Calculated properties

[r2SCAN+D3(BJ)] ordered InP0.5As0.25Sb0.25 (space group R3m, #160), Ge(In) (next to 3 P and 1 Sb), 1 in 16 (remark: doubtful): total spin moment ms of the cell = 0.259 μ_B, maximum site-projected spin moment = 0.036 μ_B
[rSCAN] AlB3N2P2 (space group Cm), (010) surface, 7.6 Å film: ionisation energy = 5.04 eV
[DFT-r2SCAN] La2Al2I (lanthanum aluminum iodide) (space group P6_3/mmc, #194), S(I), 25% S: D(E) averaged from about 0.4 eV below to about 0.4 eV above EF = 0.423 states/eV per atom
[DFT-PBE] Mg3P2 (magnesium phosphide) (space group Ia-3, #206), V(P)⁰ (site 2 of 2), 40-atom cell (remark: doubtful: the moment doesn't fit the electron count, so bands are partly filled on this k-mesh): total spin moment ms of the cell = 0.849 μ_B, maximum site-projected spin moment = 0.015 μ_B
[DFT-PBEsol] MgCdTe2 (space group Cm) (remark: doubtful): total (electronic + ionic) dielectric constant = 9.6
[DFT-PBE] Ta-V-Mo compound TaV4Mo (space group F-43m, #216): D(E) averaged from about 0.4 eV below to about 0.4 eV above EF = 0.695 states/eV per atom
[DFT (LDA)] W-Re compound W4Re (space group R-3m, #166), (0001)-oriented surface, 9.1 Å film (remark: doubtful: it includes the strain energy of another functional's geometry): surface energy per unit area = 3.96 J/m2
[MACE-MPA-0 (machine-learned potential)] HfTaCr4N6 (space group P3m1), neutral Cr-on-Ta antisite, 48-atom cell, from the pure elements (remark: not the ground state): energy of formation = 0.61 eV